Computed values

formula & space group & system & functional & remark & result & experimental value \\
\hline
rutile TiO2 & P42/mnm & +1.5% shear strain between [100] and [001] & PW91 & - & hole effective mass (harmonic mean over directions) 3.256 m_e & unstrained TiO2 (anatase, I41/amd): hole mass = 0.8 m_e \\
Ga$_{5}$AlSb$_{6}$ & P3m1, #156 & under 6 GPa & DFT (PBE) & - & hole effective mass (harmonic mean over directions) 0.081 m_e & - \\
RbTcO$_{4}$ & I4$_{1}$/a, #88 & under 3 GPa & r2SCAN meta-GGA & doubtful & hole effective mass (harmonic mean over directions) 4.169 m_e & - \\
HfZr$_{2}$S$_{3}$Se$_{3}$ & P3m1, #156 & - & rev-vdW-DF2 & - & hole effective mass (harmonic mean over directions) 0.287 m_e & - \\
Hf$_{3}$Si$_{3}$N$_{8}$ & R3, #146 & - & vdW-DF-cx & - & hole effective mass (harmonic mean over directions) 1.477 m_e & - \\
CdZn$_{3}$S$_{2}$Te$_{2}$ & Cmm2, #35 & - & AM05 & - & hole effective mass (harmonic mean over directions) 0.233 m_e & - \\
SnZnTe$_{2}$ & - & nanosheet, under an in-plane biaxial strain of -1.5% & DFT (PBE) & - & hole effective mass (harmonic mean over directions) 0.187 m_e; energy relative to the unstrained structure 3.542 meV atom⁻¹; average in-plane stress σ$_{2D}$ (+ tensile, − compressive) -0.946 N/m & - \\
InGaScAlO$_{6}$ & R3, #146 & [0001] axis strained by +3%, remaining dimensions unchanged & DFT (PBE) & doubtful & hole effective mass (harmonic mean over directions) 1.950 m_e & - \\
SnS2 & I-42d & +3.6% shear strain between [001] and [110] & DFT-LDA & - & hole effective mass (harmonic mean over directions) 0.409 m_e; energy relative to the unstrained structure 2.104 meV atom⁻¹; shear stress component 0.756 GPa & - \\
HfGe$_{2}$TiO$_{8}$ & C2/m, #12 & -2% (010) biaxial strain & r2SCAN meta-GGA & - & hole effective mass (harmonic mean over directions) 1.581 m_e; half-trace of the in-plane stress tensor (compression negative) -8.816 GPa & - \\
ordered Sn$_{0.25}$Si$_{0.75}$O$_{2}$ & C2, #5 & - & DFT (PBEsol) & doubtful & hole effective mass (harmonic mean over directions) 4.211 m_e & - \\
cubic BaTiO3 & Pm-3m & - & r2SCAN meta-GGA & - & hole effective mass (harmonic mean over directions) 1.151 m_e & - \\